Computed values

According to DFT-PBEsol, the solute In on the (111) surface of Ir (Fm-3m) (substitutional In in the topmost Ir layer midway between close-packed steps (type B, triangular microfacet), In–In spacing 8.1 Å in the step direction, unreconstructed vicinal (332) with 12.5 Å terraces) has a height above the unrelaxed terrace of 0.52 Å and a shortest In-Ir distance of 2.81 Å.